| compound | system | functional | remark | result |
|---|---|---|---|---|
| a-SiO₂ with 4.1 surface OH sites per nm² | etch step (*O)SiF3 + PF5(g) → *OPF4 + SiF4(g) (PF5 breaking the last Si-O back bond; once the site has reacted with 2 HF), Si site, reactant r(Si-F) = 1.56, 1.57, 1.57 Å and r(Si-O) = 1.60 Å, rupture of the 1.60 Å bond, A_cell = 1.45 nm² | rev-vdW-DF2//r2SCAN+rVV10 | not checked against measurements; a better way to the gas may need less; one patch of a glass that a learned potential made; one site of one small amorphous model; the surface is metastable, as it has a lower form | energy required to desorb the volatile reaction product 0.19 eV |
| Si(100)-(2×1):H with one H on each dimer atom | etch step (*Si)SiH3 + *Si-H → *Si-*Si + SiH4(g), where the two that stay were already bonded before the step (SiH4 leaving, with a neighbour's H; once the site has reacted with 2 H2), periodic surface cell, 1.18 nm² in area | HSE06-D3(BJ)//r2SCAN+rVV10 with a ωB97M-V cluster correction | r2SCAN+rVV10 missed its lab check on desorption; a better way to the gas may need less | energy of the desorbed gaseous product relative to its adsorbed state 0.19 eV |
| a-HfO₂ with 6.7 F/nm² | etch step *HfF5 + *O + HF(g) + H2O(g) → *HfF5-F + *O-H + H2O(g) (HF splitting its H-F bond over HfF5 and O, with H2O as the proton's relay), at a site where one Hf atom starts bonded to F at 1.89, F at 2.06, F at 2.09, F at 2.15, F at 2.16, O at 1.96 Å, 1.19 nm² cell | rev-vdW-DF2//r2SCAN+rVV10 | not checked against measurements; a better way to the gas may need less; one patch of a glass that a learned potential made; one site of one small amorphous model; the surface is metastable, as it has a lower form | energy of the desorbed gaseous product relative to its adsorbed state 0.95 eV |
| RuAl(110) with 4.0 Cl per nm² on its terrace | etch step *AlCl2 + *Cl → AlCl3(g) (the Al is an adatom, and takes Cl from the terrace), periodic surface cell, 1.00 nm² in area | r2SCAN+rVV10 | not checked against measurements; r2SCAN+rVV10's magnetism here may be an artefact | energy of the desorbed gaseous product relative to its adsorbed state 2.37 eV; product desorption energy from the most stable adsorption geometry found 2.59 eV |
| Cl-passivated Si(001)-(2×1) | reaction Ge2H6(g) + Cl* → GeH3* + GeH3Cl(g) (exchange with a surface group; the two bonds swap partners) at a surface Ge atom next to Ge, slab model with a 2.36 nm² lateral cell | ωB97M-V//r2SCAN+rVV10 | not checked against measurements; includes a rearrangement after desorption | energy needed to release the adsorbed product into the gas phase 0.09 eV |
| Mo(110) with 5.4 Cl per nm² on its terrace | etch step *MoO2Cl + *Cl → MoO2Cl2(g) (the Mo is an adatom, and takes Cl from the terrace), 1.12 nm² cell | r2SCAN+rVV10 | not checked against measurements | energy of the desorbed gaseous product relative to its adsorbed state 5.00 eV |
| (0001) surface of AlN with 3/4 of the first-layer aluminum atoms bonded to NH₂ and 1/4 to NH₃ | etch step *Al + *NH2 + HF(g) → *Al-F + NH3(g) (HF turning NH2 into NH3), simulation box with 1.00 nm² in-plane area | r2SCAN+rVV10 | not checked against measurements; includes a rearrangement after desorption; the polar slab has an unscreened field | energy required to desorb the volatile reaction product -1.13 eV |
| β-phase Si₃N₄ (101̄0) surface functionalized with NH₂ at 4.5 groups/nm² and NH at 4.5 groups/nm² | etch step (*N)3Si(NH2) + HF(g) + HF(g) → (*N)2SiF(NH2) + *NH + HF(g) (HF breaking the Si-N back bond, with a second HF as the proton's relay), simulation box with 1.32 nm² in-plane area | RPBE//r2SCAN+rVV10 | not checked against measurements; a better way to the gas may need less | energy required to desorb the volatile reaction product 0.58 eV |
| hydroxylated β-Ga₂O₃(010) with 5.8 terminal and 5.8 bridging OH/nm² | reaction O-H* + O-Sn(NMe2)3* → (O)2Sn(NMe2)2* + HNMe2 (later ligand exchange; following O-H* + Sn(NMe2)4 → O-Sn(NMe2)3* + HNMe2; the grafted Sn is bonded to one O and one OH of the surface), slab model with a 1.37 nm² lateral cell | ωB97M-V//r2SCAN+rVV10 | not checked against measurements | energy needed to release the adsorbed product into the gas phase 1.71 eV |